Calculated properties

crystal & system & functional & remark & highest temperature of the ALD window (scanned from 50 to 400 °C) [°C] \\
\hline
Ir(C$_2$H$_4$)$_2$(acac)/NH$_3$ thermal ALD process for Ir on Ir(211) & doses: 10 Pa for 2 s then 100 Pa for 10 s, with 5 s purges, acac: acetylacetonate & a mean-field microkinetic model on RPBE//rev-vdW-DF2 (worse than guessing on published processes) & this model missed its lab check; every site acts as a step edge in the model; the model has no sink for the precursor's carbon, so any that stays limits growth; no sign that the precursor is stable & 400 \\
thermal ALD of Co on Co(0001) from Co(CO)3(NO), then O2 & doses: 10 Pa for 2 s then 100 Pa for 10 s, with 5 s purges & a mean-field microkinetic model on RPBE//rev-vdW-DF2 (worse than guessing on published processes) & this model missed its lab check; the growth of metal is probably false, as such processes give oxides; the model has no sink for the precursor's carbon, so any that stays limits growth; no sign that the precursor is stable & 275 \\
Rh thermal ALD on Rh(211) with Rh(acac)(COD) as the precursor and H$_2$O as the co-reactant & doses: 10 Pa for 2 s then 100 Pa for 10 s, with 5 s purges, acac: acetylacetonate, cod: 1,5-cyclooctadiene & a mean-field microkinetic model on rev-vdW-DF2 (worse than guessing on published processes) & this model missed its lab check; every site acts as a step edge in the model; the precursor already loosens a ligand as it lands; the model has no sink for the precursor's carbon, so any that stays limits growth; no sign that the precursor is stable; rests on which adsorbates are assumed to crowd each other; the precursor may go on decomposing, so the real window may end far lower; the film may be impure & 400 \\